Sn2GeSi in C2/m, No. 12 / PET-OMAD-S (machine-learned potential) (remark: without LO-TO splitting) / ω_max(Γ) 382 cm^-1
PtNi2 in Immm, (100) surface, 4.0 Å film / DFT-PBEsol (remark: doubtful: it includes the strain energy of another functional's geometry) / surface formation energy 2.47 J m-2
ScGa3Al4N8 in R-3m, No. 166 / DFT-PBEsol / theoretical VBM–CBM gap 1.68 eV
SnSiGe2 in P-4m2, No. 115 / PET-MAD-S 1.6 (machine-learned potential) / cell volume per atom 24.9 A^3/atom
4H-tin(IV) sulfide in P63mc, No. 186, two-dimensional crystal, 4 monolayers / PET-MAD-S 1.6+D3(BJ) (machine-learned potential) / cleavage energy E_cl 0.31 J m-2
InGaAl2N4 in P-42m, Ti substituting for Ga, 1 in 4 / DFT-r2SCAN / ΔE_sub -0.91 eV
In4Ga3P6As in Cm, No. 8, P-site C (site 5 of 6), 1 in every 12 substituted / DFT-r2SCAN / lattice parameter along the a axis 17.62 Å / b lattice parameter 3.965 Å / c 9.874 Å / ⟨d⟩ from the doped site to its 4 NNs 2.137 Å / per-atom volume change ΔV/V_0 -3.396 %
L10 AuAg, (110)-oriented surface, d_slab = 6.2 Å / PW91 / surface formation energy 1.14 J m-2
BaMg2P2 in P-3m1, No. 164, (11-20)-oriented surface, d_slab = 6.6 Å / PBE+D4 / theoretical VBM–CBM gap 0.74 eV
MnNi4 in I4/mmm, No. 139 / PET-OMat-S (machine-learned potential) (remark: without LO-TO splitting) / ω_max(Γ) 282 cm^-1
Cd4HgTe2Se3 in Cm, No. 8 / DFT-r2SCAN / average electron effective mass 0.06 mₑ
Mg2HgZnTe4 in R3m, No. 160, (11-20)-oriented surface, d_slab = 9.1 Å / DFT-PBE / ionisation energy 5.43 eV
cubic perovskite caesium cadmium fluoride, Cd-site Ag, 1 in every 7 substituted / DFT (LDA) (remark: doubtful: it includes the strain energy of another functional's geometry) / ΔE_sub 3.30 eV
Sc3InN in P4/mmm, O substituting for N, under -0.5% of biaxial strain in the (001) plane, 25% O / DFT-PBE / DOS within ~0.4 eV of E_F 0.513 states/eV per atom
LaCu2InO4 in C2/m, No. 12, (010)-oriented surface, d_slab = 5.5 Å / DFT-r2SCAN / ionisation energy 3.96 eV
In2PSb in R3m, No. 160, (11-20)-oriented surface, d_slab = 6.7 Å / RPBE / theoretical smallest valence-to-conduction band gap at the same k-point 0.729 eV
Ge2SiC in R3m, (11-20) surface, 7.1 Å film / PBE+D3(BJ) (remark: doubtful: it includes the strain energy of another functional's geometry) / surface formation energy 1.11 J m-2
anatase TiO2 in I41/amd, (110) surface, 12.0 Å film / MACE-MPA-0 (machine-learned potential) / surface formation energy 1.07 J m-2; vs experimental value: TiO2 (anatase, I41/amd): mean surface energy 0.74 J/m² (anhydrous surface)
2H-tantalum(IV) sulfide, two-dimensional crystal, 3 monolayers / PBE+D3(BJ) / cleavage energy E_cl 0.55 J m-2
HfZrSi2O8 in I-4m2, No. 119, neutral interstitial Li, relative to the pure elements, supercell of 36 atoms / WC (remark: doubtful: it includes the strain energy of another functional's geometry) / E_f 1.38 eV
Na2LiSn in P63/mmc, No. 194, (10-10)-oriented surface, d_slab = 8.7 Å / DFT-PBE / surface formation energy 0.55 J m-2
SnWO5 in Pmc21, No. 26 / r2SCAN+SOC / average electron effective mass 1.25 mₑ
β-GaS in P63/mmc, sheet, 4 layers / DFT (LDA) / electron affinity (EA) 4.07 eV
PbSn4Se5 in I4/mmm, (110) surface, 9.0 Å film / PET-MAD-S 1.6 (machine-learned potential) / surface formation energy 0.30 J m-2